Within DFT (r2SCAN), the (010) surface of Na2CrF4 (P21/c) (4.7 Å film) is found to have a max. atomic spin moment ms of 3.193 μ_B.
A sheet of VSnPtSe6 (Cm) (2 layers) was studied in r2SCAN+D3(BJ), where its max. atomic spin moment ms equals 1.363 μ_B.
Within DFT (r2SCAN), the (11-20) surface of SrMnTeO6 (P312) (10.2 Å film) is found to have a max. atomic spin moment ms of 2.615 μ_B.
Within hybrid DFT (HSE06), monoclinic Ni2PtF8(001) surface (C2/m, no. 12) (8.3 Å slab) (remark: not the ground state) is found to have a max. atomic spin moment ms of 1.785 μ_B.
Within r2SCAN+D3(BJ)-ATM, orthorhombic Rb2VCl3F(100) surface (Immm, no. 71) (8.4 Å slab) (remark: not the ground state) is found to have a max. atomic spin moment ms of 2.332 μ_B.
Within DFT-PBEsol, cubic Cs2RuCl6 (Fm-3m, no. 225) is found to have a max. atomic spin moment ms of 1.307 μ_B.
Hf_V (site 1 of 2) in monoclinic SrNb2V2O11 (Cm, no. 8) (1 out of 4) was studied in DFT-PBEsol (remark: doubtful: two programs disagree under PBEsol), where its max. atomic spin moment ms equals 0.590 μ_B.
LiVSi2O6 pyroxene was studied in hybrid DFT (HSE06), where its max. atomic spin moment ms equals 1.644 μ_B.
Within HSEsol, tetragonal Cs4RuO4 (I4/m, no. 87) (remark: not the ground state) is found to have a max. atomic spin moment ms of 1.166 μ_B.
Within DFT-PBEsol, monoclinic SrV3O8(100) surface (C2/m, no. 12) (8.6 Å slab) is found to have a max. atomic spin moment ms of 0.528 μ_B.
Within hybrid DFT (HSE06), orthorhombic ScCoH3(100) surface (Cmcm, no. 63) (3.4 Å slab) is found to have a max. atomic spin moment ms of 1.130 μ_B.
Cd_Ag in monoclinic CsAgTeS3 (P21/c, no. 14) (1 out of 4) was studied in r2SCAN+rVV10, where its max. atomic spin moment ms equals 0.077 μ_B.
fluorite PuO2 was studied in hybrid DFT (HSE06), where its max. atomic spin moment ms equals 3.726 μ_B.
Within DFT (r2SCAN), the (10-10) surface of K2MnGeF6 (R-3) (7.0 Å film) is found to have a max. atomic spin moment ms of 4.254 μ_B.
V_In× (site 2 of 2) in trigonal In2Al2P3As (P3m1, no. 156) (32-atom host supercell) was studied in r2SCAN+D4, where its max. atomic spin moment ms equals 0.450 μ_B.
Within hybrid DFT (HSE06), orthorhombic KSr2RuO5(010) surface (Immm, no. 71) (6.1 Å slab) (remark: not the ground state) is found to have a max. atomic spin moment ms of 1.670 μ_B.
Within DFT-PBEsol, trigonal RbCrVCl6(11-20) surface (P312, no. 149) (9.3 Å slab) is found to have a max. atomic spin moment ms of 3.108 μ_B.
Within SOGGA11, Br_i× in monoclinic FeOBr (P2/c, no. 13) (24-atom host supercell) (remark: doubtful) is found to have a max. atomic spin moment ms of 3.629 μ_B.
Within MS1, tetragonal Cs2MnF5 (P4/mmm, no. 123) (remark: not the ground state) is found to have a max. atomic spin moment ms of 3.703 μ_B.
Within hybrid DFT (HSE06), Nb_Hf (site 2 of 2) in tetragonal Hf3ZrO8 (I-42m, no. 121) (1 out of 12) (remark: doubtful: differences from other cells or methods may come from unequal k-meshes, smearings or other settings) is found to have a max. atomic spin moment ms of 0.571 μ_B.
Within hybrid DFT (HSE06), tetragonal Rh4Ni5(100) surface (I4/mmm, no. 139) (11.6 Å slab) is found to have a max. atomic spin moment ms of 1.266 μ_B.
Within DD-PBE0, Zr_Ca in scheelite-type CaMoO4 (1 out of 4) (remark: doubtful: the result may have an error that comes from the set-up or the analysis) is found to have a max. atomic spin moment ms of 0.516 μ_B.
monoclinic LiCrGe2O6(010) surface (C2/c, no. 15) (8.5 Å slab) was studied in HSE12, where its max. atomic spin moment ms equals 2.597 μ_B.
Within hybrid DFT (HSE06), orthorhombic LaNiO3 (Imma, no. 74) is found to have a max. atomic spin moment ms of 1.211 μ_B.
Within DFT (r2SCAN), orthorhombic In2VO5(001) surface (Cmcm, no. 63) (15.4 Å slab) is found to have a max. atomic spin moment ms of 0.872 μ_B.
trigonal RuTlTeO6 (P312, no. 149) was studied in hybrid DFT (HSE06), where its max. atomic spin moment ms equals 1.159 μ_B.
W_Mg in orthorhombic MgGeN2 (Pna21, no. 33) (1 out of 8) was studied in DFT-PBEsol (remark: doubtful: two programs disagree under PBEsol), where its max. atomic spin moment ms equals 0.732 μ_B.
Within PBEsol+SOC, Ag_In in wolframite-type InNbO4 (25% Ag doping) is found to have a max. atomic spin moment ms of 0.696 μ_B and a maximum absolute site-resolved orbital moment m_orb of 0.111 μ_B.
trigonal TaCrN(10-10) surface (P31m, no. 157) (13.1 Å slab) was studied in HISS, where its max. atomic spin moment ms equals 2.915 μ_B.
RbCaVCl6 (P312) was studied in DFT-PBEsol, where its max. atomic spin moment ms equals 1.696 μ_B.
Mn_Fe in D019 Fe3Ga (P63/mmc, no. 194) (1 out of 18) was studied in hybrid DFT (HSE06), where its max. atomic spin moment ms equals 3.738 μ_B.
monoclinic Nb2Co7(001) surface (C2/m, no. 12) (11.7 Å slab) was studied in HSE03, where its max. atomic spin moment ms equals 1.938 μ_B.